PET-OMAD-S (machine-learned potential) predicts that Rb₂K₂Mg₄BiSb₃ (space group I4mm) has a Hill-averaged shear modulus GH of 12.71 GPa, a polycrystalline Young's modulus (Hill) of 31.58 GPa, a max. Γ phonon freq. (computed cell) of 254.2 cm⁻¹, a mixing energy relative to RbKMg₂Bi₂ and RbKMg₂Sb₂ in the P4mm structure of 1.028 meV per atom, a νH of 0.242 and a longitudinal sound speed in the polycrystalline material of 3.092 km/s.
r2SCAN gives Ag₂SnSi₃As₆ (space group P1) a Hill-averaged shear modulus GH of 29.72 GPa, a polycrystalline Young's modulus (Hill) of 77.39 GPa, a max. Γ phonon freq. (computed cell) of 404.6 cm⁻¹, a mixing energy relative to AgSn₂As₃ and AgSi₂As₃ in the Cc structure of 10.90 meV per atom, a νH of 0.302 and a longitudinal sound speed in the polycrystalline material of 4.529 km/s.
PET-OMat-S (machine-learned potential) gives Au2ZnGa2 (space group P-3m1) a Hill-averaged shear modulus GH of 11.03 GPa, a polycrystalline Young's modulus (Hill) of 31.55 GPa, a C11 of 99.76 GPa, a C12 of 71.11 GPa, a C13 of 65.75 GPa and a C33 of 82.11 GPa.
PET-OMat-S (machine-learned potential) gives CoPdZn₂ (space group P4/mmm) a Hill-averaged shear modulus GH of 58.26 GPa, a polycrystalline Young's modulus (Hill) of 154.3 GPa, a C11 of 184.7 GPa, a C12 of 127.0 GPa, a C13 of 126.0 GPa and a C33 of 188.2 GPa.
MACE-MPA-0 (machine-learned potential) gives Mg2YSc3Pd6 (space group I4mm) a Hill-averaged shear modulus GH of 31.68 GPa, a polycrystalline Young's modulus (Hill) of 85.09 GPa, a max. Γ phonon freq. (computed cell) of 264.5 cm⁻¹, a mixing energy relative to MgSc₂Pd₃ and MgY₂Pd₃ in the P4/mmm structure of 9.348 meV per atom, a νH of 0.343 and a longitudinal sound speed in the polycrystalline material of 4.371 km/s.
PET-OMat-S (machine-learned potential) gives Ba4Sn2Bi5 (space group P2/m) a Hill-averaged shear modulus GH of 11.73 GPa, a polycrystalline Young's modulus (Hill) of 31.04 GPa, a νH of 0.323, a longitudinal sound speed in the polycrystalline material of 2.518 km/s, a shear sound speed (polycrystalline) of 1.287 km/s and a Debye temperature ΘD from the average sound velocity of 126.5 K.
PET-MAD-S 1.6 (machine-learned potential) gives Ra₂LuMoO₆ (space group Fm3̄m) a Hill-averaged shear modulus GH of 68.83 GPa, a polycrystalline Young's modulus (Hill) of 173.4 GPa, a C11 of 226.3 GPa, a C12 of 67.15 GPa, a C44 of 62.47 GPa and a νH of 0.260.
PET-OMat-S (machine-learned potential) predicts that Sc3BiSe6 (space group P21/m) has a Hill-averaged shear modulus GH of 24.23 GPa, a polycrystalline Young's modulus (Hill) of 63.19 GPa, a max. Γ phonon freq. (computed cell) of 260.4 cm⁻¹, a νH of 0.304, a longitudinal sound speed in the polycrystalline material of 3.937 km/s and a shear sound speed (polycrystalline) of 2.090 km/s.